{"compound": "ordered W0.25Mo0.75Se0.5Te1.5", "space_group": "Cm", "system": "V_Se^0 (site 1 of 2), 24-atom cell", "method": "HSE", "calculated gap between filled and empty levels [eV]": 0.174}
{"compound": "rhombohedral tetraaluminium tricarbide", "method": "HSE", "calculated widest gap near the Fermi level [eV]": 2.157, "calculated gap between filled and empty levels [eV]": 2.157, "experiment": "band gap 3.0 eV (approximate value)"}
{"compound": "PtHf4S10", "space_group": "C2/m", "system": "two-dimensional crystal, 2 layers", "method": "rVV10", "ionization potential [eV]": 6.41}
{"compound": "AlFe2Mo", "space_group": "Fm-3m", "method": "PBEsol+DMFT", "remark": "not the ground state", "largest lasting moment of a d shell in the paramagnet [μB]": 0.604, "largest instantaneous moment of a d shell [μB]": 1.782}